Calculated properties

[r2SCAN+U] FeMoO4 (P2/c), (0 1 0) slab, top layer 2 O, then Mo, from the bulk band edges: ionization potential = 6.83 eV
[HSE06 hybrid DFT] Cd3SeS2 (Fdd2), (0 1 0) slab, top layer Cd2SeS, then Cd, from the bulk band edges: ionization potential = 6.54 eV
[r2SCAN meta-GGA] Ba2GdNbO6 double perovskite (I4/m), (0 0 1) slab, top layer GdNbO4, then O, from the bulk band edges: ionization potential = 5.33 eV
[r2SCAN meta-GGA] Mg3PdO2(BO3)2 (C2/m), (1 0 0) slab, top layer O, then Mg, O and B, from the bulk band edges: ionization potential = 6.82 eV
[HSE06 hybrid DFT] C2H4LiO5P (P21/c), (0 0 1) slab, top layer H, then H (out of HO), O (out of HO), H, C, a half layer of O, P, a half layer of O, C, H (out of HO), O (out of HO), LiO and H, from the bulk band edges: ionization potential = 7.92 eV
[HSE06 hybrid DFT] LaY3Se6 (P21/m), (001) surface, ending in Se over YSe, from the bulk band edges: ionization potential = 5.21 eV
[HSE06 hybrid DFT] AgCuGa2Se4 (I-4), (1 0 1) slab, top layer Se, then Ga, Se and Ga, from the bulk band edges: ionization potential = 5.86 eV
[HSE06 hybrid DFT] CsB3O5 (P212121), (0 0 1) slab, top layer a half layer of O, then B, a half layer of O, O, Cs, B, B, O, O, O, O, B, B, Cs, O, 2 O, B, B, 2 O and O, from the bulk band edges: ionization potential = 8.62 eV
[r2SCAN meta-GGA] SiO2 (P6222), (11-22) surface, ending in O over Si, from the bulk band edges: ionization potential = 9.05 eV; vs experiment: SiO2 (amorphous): ionisation energy 9.4 eV
[HSE06 hybrid DFT] MgMo2O7 (P21/c), (0 0 1) slab, top layer O, then a half layer of O and Mo, from the bulk band edges: ionization potential = 10.03 eV
[HSE06 hybrid DFT] LaTiSbO6 (P-31c), (10-10) slab, top layer a half layer of La2O4, then TiSb, from the bulk band edges: ionization potential = 7.66 eV
[r2SCAN meta-GGA] Cu2ZrF8 (I222), (0 0 1) slab, top layer Cu, then 2 F, from the bulk band edges: ionization potential = 7.85 eV
[r2SCAN meta-GGA] Ba3SrTa2O9 (P-3m1), (01-12) slab, top layer a half layer of O, then Ta, from the bulk band edges: ionization potential = 5.49 eV
[HSE06 hybrid DFT] Cs3AlGe2O7 (C2/c), (010) surface, ending in 2 Cs over O, from the bulk band edges: ionization potential = 5.26 eV
[HSE06 hybrid DFT] Sr2ZnTeO6 (C2/m), (110) surface, ending in half a plane of Zn over O, from the bulk band edges: ionization potential = 6.19 eV
[r2SCAN meta-GGA] Sr3Cu2O5 (Immm), (0 0 1) slab, top layer O, then Sr, from the bulk band edges: ionization potential = 2.88 eV
[HSE06 hybrid DFT] InGaAlSb3 (Imm2), (001) surface, ending in half a plane of In over Sb and Ga, from the bulk band edges: ionization potential = 4.50 eV
[HSE06 hybrid DFT] SrMgO2 (Pnma), (1 0 1) slab, top layer Mg, then O, from the bulk band edges: ionization potential = 4.97 eV
[r2SCAN meta-GGA] Cu2ZrTe2S (C2/m), (4 0 -1) slab, top layer Te, then a half layer of Cu and Te, from the bulk band edges: ionization potential = 4.54 eV
[r2SCAN+U] ferrotapiolite (FeTa2O6), (1 1 0) slab, top layer 2 O, then O, from the bulk band edges: ionization potential = 6.51 eV
[HSE06 hybrid DFT] CdAs2 (I4122), (1 1 0) slab, top layer a half layer of Cd, then 2 As, from the bulk band edges: ionization potential = 4.51 eV
[HSE06 hybrid DFT] Sr8Bi4OF2 (I4/mmm), (1 0 1) slab, top layer SrO, then Sr, from the bulk band edges: ionization potential = 2.59 eV
[HSE06 hybrid DFT] Y3BiO3 (C2/m), (0 0 1) slab, top layer Y, then O, from the bulk band edges: ionization potential = 2.15 eV
[r2SCAN+rVV10] Cu2HgSiTe2Se2 (C2), (1 1 0) slab, top layer a half layer of Hg, then Se, from the bulk band edges: ionization potential = 4.59 eV